First-principles data

With PBEsol, we obtain for tantalum diffusion in the Ru lattice (remark: the same calculation in r2SCAN missed its lab check) an energy of the substitutional Ta above the most stable state of Ta there of 0.00 eV and an energy of the pair of substitutional Ta and a vacancy on Ru sites above the most stable state of Ta there of 2.93 eV.